First-principles data

Crystal  Case  Functional  Remark  Result
outward diffusion of B at the Si/Ti-terminated Ti5Si3(0001) surface  2.1 B atoms/nm², from its most stable site 2.15 to 4.3 Å deep to that up to 2.15 Å deep  BEEF-vdW on rescaled rev-vdW-DF2 geometries  not checked against measurements  overall activation energy (no ZPE) 3.12 eV
N out-diffusion at the stepped Ru(10-15) surface  N coverage 9.9 atoms/nm² (10 per cell), most weakly bound atom moving from its most stable subsurface site (depth ≤ 2.15 Å) to its most stable surface site, the rest staying adsorbed  r2SCAN+rVV10 on rescaled rev-vdW-DF2 geometries  not checked against measurements; the saddle leads to a state with another adatom moved  overall activation energy (no ZPE) 1.60 eV
Si0.5Ge0.5(100)-(2×1), with one H on each dimer atom  etch step (*Ge)(*GeH)(*Si)SiH → the surface without it + SiH2(g) (SiH2 leaving, with its neighbour's H), at the Si that starts bonded to H at 1.49, Si at 2.36, Ge at 2.40 and Ge at 2.45 Å, whose 2.40 Å bond breaks, whose 2.36 Å bond breaks, whose 2.45 Å bond breaks, 1.22 nm² cell  r2SCAN+rVV10  this method missed its lab check on barriers; for the first to leave a perfect terrace; one random arrangement of the alloy; other bonds change too; the products lie above the transition state; the saddle covers only part of the step  overall energy barrier (largest increase from any state to a subsequent one, including desorption) 5.78 eV
bare amorphous InGaZnO4  etch step *In + *OH + HCl(g) → *In-Cl + H2O(g) (HCl turning OH into H2O, with its Cl going to In; once the site has reacted with 1 HCl), 1.16 nm² cell  ωB97M-V//r2SCAN+rVV10  not checked against measurements; a higher saddle may lie on the way; one patch of a glass that a learned potential made; other bonds change too; the path doesn't form the gaseous product; the reference surface relaxed to a lower form  overall barrier including desorption (largest rise from any state to a later one) 1.33 eV
β-Si$_{3}$N$_{4}$(0001) terminated with 6.0 NH$_{2}$ and 6.0 NH groups per nm²  reaction N-H* + Mg(EtCp)2 → N-Mg(EtCp)* + EtCpH (first ligand exchange), A$_{cell}$ = 1.50 nm²  HSE06-D3(BJ)//r2SCAN+rVV10  r2SCAN+rVV10 missed its lab check on barriers; includes a rearrangement after desorption  overall energy barrier including desorption (largest rise from any state to a subsequent one) 1.36 eV
(100) ScF$_{3}$ at the fivefold site  ligand transfer F* + Si(CH3)3(NMe2) → NMe2* + SiF(CH3)3, which hands NMe2 to a top Sc atom (originally bonded to 5 F), 1.62 nm² slab cell  r2SCAN+rVV10  this method missed its lab check on barriers; the product has a lower form  overall barrier including desorption (largest rise from any state to a later one) 2.52 eV
inward migration of atomic chlorine at the (100) surface of copper  θ = 1.7 Cl atoms nm⁻², penetration from the preferred surface site to the preferred site 2.15–4.3 Å deep  rev-vdW-DF2  not checked against measurements; a lower route may have been missed; the saddle leads to a state with a displaced host atom  overall activation energy (no ZPE) 5.72 eV; ΔZPE‡ 0.02 eV; rate prefactor ν at 300 °C 3.1e+11 s⁻¹
inward diffusion of H at the Al-terminated γ-TiAl(110) surface  indices of the four-atom cell, 1.5 H atoms/nm², from its most stable site up to 2.15 Å deep to that 2.15 to 5 Å deep  BEEF-vdW on rescaled rev-vdW-DF2 geometries  not checked against measurements  overall activation energy (no ZPE) 0.46 eV